Simulation summary

formula, space group, system, method, remark, E_form (EF at midgap) [eV]
cubic Hg3MgSe4, "P-43m, cubic", "mercury-site lanthanum, growth conditions giving the lowest defect formation energy", r²SCAN+rVV10 with HSE06 band edges, -, 0.83
cubic boron nitride (BN), "F-43m, cubic", "hydrogen interstitial, growth conditions giving the lowest defect formation energy", r²SCAN with HSE06 band edges, -, 4.92
monoclinic In2ZnAg2S5, "Cm, monoclinic", "missing silver atom, 2a position (0.21, 0, 0.21), optimal growth conditions for forming this defect", r²SCAN with HSE06 band edges, -, 0.26
tetragonal Sn8Ba13Si6As22, "I-42m, tetragonal", "missing silicon atom, Wyckoff position 4d (0, 0.5, 0.25), growth conditions most favorable for the defect", r²SCAN+rVV10 with HSE06 band edges, further charges may be stable, 1.78
SnGeO4, I41md, "Sn on Ge's site, in the growth that favours it most", r²SCAN with HSE06 band edges, -, 0.05
rhombohedral PtZnBa3O6, "R-3c, rhombohedral", "missing barium atom, growth conditions giving the lowest defect formation energy", r²SCAN with HSE06 band edges, further charges may be stable, -0.07
orthorhombic ScCuSb2S5, "Cmc21, orthorhombic", "sulfur-site nitrogen, 4a position (0, 0.21, 0.8), optimal growth conditions for forming this defect", r²SCAN+rVV10 with HSE06 band edges, -, 2.02
4H-germanium, "P63/mmc, hexagonal", "substitutional phosphorus dopant, Wyckoff position 4f (1/3, 2/3, 0.16), most favorable growth conditions for the defect", r²SCAN with HSE06 band edges, -, 0.53
monoclinic BiCa2F, "P21/c, monoclinic", "bismuth-site tin, growth conditions giving the lowest defect formation energy", r²SCAN+rVV10 with HSE06 band edges, further charges may be stable, 0.34
tetragonal yttrium oxytelluride (Y2O2Te), "I4/mmm, tetragonal", "oxygen-site chlorine, growth conditions giving the lowest defect formation energy", r²SCAN with HSE06 band edges, -, 1.21
monoclinic silver zinc phosphate (AgZnPO4), "P21/c, monoclinic", "silver antisite on the zinc site, growth conditions giving the lowest defect formation energy", r²SCAN with HSE06 band edges, further charges may be stable, 0.75
luzonite-type Ga3InP4, -, "gallium-site nickel, growth conditions giving the lowest defect formation energy", r²SCAN with HSE06 band edges, -, 1.33
monoclinic W2Sr3O9, "C2/c, monoclinic", "strontium-site terbium, at (0, 0.24, 0.25), Wyckoff 4e, for the growth condition that minimizes the defect's E_f", r²SCAN with HSE06 band edges, further charges may be stable, -0.46
orthorhombic SnIn2O5, "Cmcm, orthorhombic", "oxygen-site nitrogen, Wyckoff position 4c at (0, 0.75, 0.25), growth conditions giving the defect its lowest formation energy", r²SCAN with HSE06 band edges, -, 3.13
triclinic Bi3SbO7, "P-1, triclinic", "missing bismuth atom, Wyckoff position 2i (0.26, 0.54, 0.37), at the chemical potential limit that most favours the defect", r²SCAN with HSE06 band edges, -, 1.28
orthorhombic CdCu2GeTe2Se2, "Fmm2, orthorhombic", "tellurium-site fluorine, growth conditions giving the lowest defect formation energy", r²SCAN+rVV10 with HSE06 band edges, -, 1.43